Sn₂Te₃ in P1 by HSE => volume 33.6 Å³/atom
RbKMg₂BiSb in Pmm2 by GGA-PBEsol => density 4.196 g/cm³, mean distance to the nearest neighbour 3.181 Å
Sn3Ge2Si in P3m1, +1.5% biaxial strain in the (0001) plane by MACE-MPA-0 (machine-learned potential) => energy relative to the unstrained cell 3.146 meV/atom, mean in-plane stress, positive in tension 1.150 GPa
Na₂NbVS₄ in P6̄m2 by r²SCAN => elastic constant C33 154.3 GPa, elastic constant C44 47.23 GPa, Poisson's ratio (Hill average) 0.225, longitudinal speed of sound in a polycrystal 6.372 km/s, transverse speed of sound in a polycrystal 3.794 km/s, elastic Debye temperature 484.3 K